Task: estimate the SCAN result for cubic Pt₃CoSi₈ in Pm3̄m, No. 221 (remark: doubtful: it includes the strain energy of another functional's geometry).
Answer: CoSi₂–PtSi₂ mixing energy (Fm3̄m endmembers as reference) -10.51 meV/atom